DFT results

HfTi2N4 [Cmcm], dilute Zr solute
functional: r²SCAN
heat of solution of Zr on Ti's site: -3.73 eV
heat of solution of Zr on Ti's site at saturation: 0.52 eV
change of volume by one atom of Zr on Ti's site: 6.9 Å³

Ti8CN7 [Fm-3m], dilute Zr solute
functional: GGA-PBEsol
heat of solution of Zr on Ti's site: -1.64 eV
heat of solution of Zr on Ti's site at saturation: 0.45 eV
change of volume by one atom of Zr on Ti's site: 5.5 Å³